[GGA-PBEsol] Pb6S3Se2Te (P2/m), -2% uniaxial strain along [100]: a-axis length = 7.277 Å, unit-cell parameter b = 4.309 Å, unit-cell parameter c = 10.60 Å, ρ_calc = 8.120 g/cc, average nearest-neighbour interatomic distance = 2.997 Å, shortest bond length from S to its first coordination sphere = 2.992 Å